Calculated properties

The (110) surface of TiNbC2 in P4/mmm (8.8 Å film) was studied in PBEsol, where its surface energy equals 1.68 J/m2.
Within PBE, monoclinic SiGeO$_4$(100) in P2$_1$ (13.2 Å film) is found to have a mean distance to the nearest neighbour of 1.643 Å, a distance between the film's outermost nuclei of 12.44 Å and a shortest distance between two atoms of 1.559 Å.